aqueous cleavage of the Si-N bond of Si(NH2)-NH at a corner of the cage Si4(NH)6, whose other corners bear H (a cluster model of silicon nitride) by water, in neat water with 3 additional explicit waters, associative route by LC-ωPBE-D3(BJ)/SMD//B3LYP-D4 (remark: this method missed its lab check) => ΔG of the reactant complex vs. separated reactants (25 °C) -1.9 kJ/mol, ΔG_TS1 referenced to the separate reactants (Si–O bond making and H transfer, T = 25 °C) 72.8 kJ/mol, Gibbs free energy change for forming the intermediate adduct from the separated reactants at 25 °C 26.3 kJ/mol, free energy of the second transition state (Si–N bond breaking) relative to the isolated reactants at 25 °C 38.1 kJ/mol, product-complex free energy at 25 °C, referenced to the free reactants -88.1 kJ/mol
InGaZnO4 in P2/m, Hg on Ga's site, with its cations ordered, in its lowest form at each charge by r2SCAN (remark: not checked against measurements) => minimum principal component of the elastic dipole tensor, charge state +1, Fermi level at the valence band maximum (positive for expansion) 12.6 eV, elastic dipole tensor, middle principal component, q = +1, EF at VBM, positive if the defect expands the lattice 13.1 eV, highest principal component of the elastic dipole tensor, P_max (charge state +1, Fermi level at the valence band maximum, positive for expansion of the host) 13.8 eV